{"compound": "hexagonal Ru (ruthenium)", "space_group": "#194", "system": "free-standing 0.44 nm diameter [2-1-10] nanowire, 3 atoms/cell", "method": "PBEsol on rescaled r2SCAN geometries", "remark": "not checked against measurements", "energy ΔE above the bulk crystalline phase (T = 0 K) [eV per atom]": 2.892, "excess energy per unit nominal surface area at 0 K [J/m²]": 3.78}
{"compound": "removal of one fluorine atom from an isolated MoFCl2 molecule to leave MoCl2", "method": "PBE0-D3(BJ)//ωB97X-D3(BJ)", "remark": "not checked against measurements", "bond dissociation energy (BDE) at 0 K [eV]": 5.11}
{"compound": "a-InGaZnO4 (6.9 OH/nm²)", "system": "Si atom (in Cl5Si2; bonded to 2 Cl and Si, and to O of the surface) of the adsorbed product of the step O-H* + Si2Cl6 → O-Si(SiCl3)Cl2* + HCl (SiCl3 = trichlorosilyl), surface coverage 0.86 nm⁻²", "method": "HSE06 ΔSCF on r2SCAN+rVV10 geometries", "remark": "not checked against measurements; one small patch, and a learned potential made the glass; the surface is metastable, as it has a lower form; the product may have lower forms", "Si 2p3/2 core-level shift (CLS) from the line of Si with bonds to 3 Cl and to Si in gas-phase Si2Cl6 [eV]": -1.73}
{"compound": "sublimation Ga2(C6H14NO)2(tBu)4(s) → Ga2(C6H14NO)2(tBu)4(g) (C6H14NO has SMILES CC(C)(C)NCC[O-])", "system": "molecular crystal in the P21/c structure, primitive cell of 2 formula units", "method": "PBE0-D4//rev-vdW-DF2", "remark": "the same calculation in rev-vdW-DF2 missed its lab check on differences between like compounds", "electronic sublimation energy (no vibrational corrections) [kJ/mol]": 132.1, "latent heat of sublimation at 298 K, estimated by subtracting 2RT from the static energy [kJ/mol]": 127.2, "D4 London dispersion contribution to the sublimation energy (no vibrations) [kJ/mol]": 151.0}
{"compound": "LuMo6Se8", "space_group": "R-3", "system": "r2SCAN structure", "method": "r2SCAN + SOC", "resistivity–mean free path product for transport along a, constant-λ approximation [×10⁻¹⁶ Ω m²]": 120, "ρ₀λ product along c (constant mean free path approximation) [×10⁻¹⁶ Ω m²]": 25.0, "ρλ product (constant mean free path, from the direction-averaged conductivity) [×10⁻¹⁶ Ω m²]": 53.0}
{"compound": "non-crystalline In–Ga–Zn oxide with [In]:[Ga]:[Zn] = 2:1:1", "system": "In atom (bonded to 6 O; 3.80 Å from the defect) at an O vacancy holding one H (charge +1; as H on metal; the missing O was bonded to 1 In and 2 Ga; nearest metals Ga at 1.8 Å, In at 2.0 Å, Ga at 2.7 Å, Zn at 3.2 Å and In at 3.3 Å)", "method": "r2SCAN", "remark": "not checked against measurements; a learned potential made the glass; without the cell's charged background, about 0.2 eV higher per unit of positive charge; with the core hole its sign may differ", "In 1s XPS binding energy shift (initial-state approximation) referenced to the mean of all In sites in the defect-free film [eV]": -0.12, "change in the atom's initial-state In 1s binding energy on introducing the defect [eV]": 0.00}
{"compound": "the gas-phase reaction SbH2(NCO) → SbH + HNCO", "method": "transition-state theory on CCSD(T)//PBE0-D3(BJ)", "remark": "not checked against measurements; the products need a change of spin", "base-10 logarithm of the high-pressure limiting rate constant (in s⁻¹) at 200 °C": -9.1, "base-10 logarithm of the high-pressure limiting rate constant (in s⁻¹) at 300 °C": -5.1, "base-10 logarithm of the high-pressure limiting rate constant (in s⁻¹) at 400 °C": -2.3}
{"compound": "substrate-free HfO2 film 8 cation layers thick, cut parallel to the (100) plane of the tetragonal P42/nmc crystal", "system": "ε_∥ = +1.5% (biaxial), both faces clean, (hkl) in the 3.6 × 3.6 × 5.2 Å setting", "method": "r2SCAN+rVV10", "remark": "not checked against measurements; the film left that phase as it relaxed, and what it became depends on the search", "avg. cation Bader charge, cation layer no. 1 from surface, avg. of both faces [e]": 2.61, "avg. cation Bader charge, cation layer no. 2 from surface, avg. of both faces [e]": 2.63, "avg. cation Bader charge, cation layer no. 3 from surface, avg. of both faces [e]": 2.64, "avg. cation Bader charge, cation layer no. 4 from surface, avg. of both faces [e]": 2.65}